Simulation summary

formula & theory & ΔH_rxn at 298 K [kJ mol⁻¹] \\
\hline
the gas-phase abstraction Al(C2H5)3 + Br → Al(CH3CH)(C2H5)2 + HBr & PBE0-D3(BJ)//ωB97X-D3(BJ) & 15.1 \\